diamond cubic Si, Hf_i center, charge +2, spin 1, about C3v symmetry, nucleus: Si with 4 Si at 2.33 to 2.36 Å, 4.85 Å from the atom with the most spin, mean of 3 alike by r2SCAN on HSE06 geometries (remark: the ground state is unsure) => net spin on the atom (in its Voronoi cell) 0.011 electrons
monoclinic HfO2 [P21/c], Cu_Hf center, charge -1, spin 1, about C1 symmetry, nucleus: Hf with 7 O at 2.04 to 2.24 Å, 3.08 Å from the atom with the most spin by DD-PBE0 on HSE06 geometries (remark: the ground state is unsure) => net spin on the atom (in its Voronoi cell) -0.004 electrons
4H-SiC [P63mc], V_Si-O_i, 4H polytype, charge +1, spin 1/2, on the hexagonal site of Si, about Cs symmetry, nucleus: Si with 4 C at 1.87 to 1.90 Å, 4.57 Å from the atom with the most spin, mean of 2 alike by r2SCAN on HSE06 geometries (remark: a lower, rearranged state exists) => net spin on the atom (in its Voronoi cell) 0.008 electrons
alpha-quartz SiO2 [P3221], B_Si-B_Si, charge -1, spin 1/2, about C1 symmetry, nucleus: Si with 4 O at 1.59 to 1.63 Å, 3.42 Å from the atom with the most spin by r2SCAN on HSE06 geometries => net spin on the atom (in its Voronoi cell) 0.000 electrons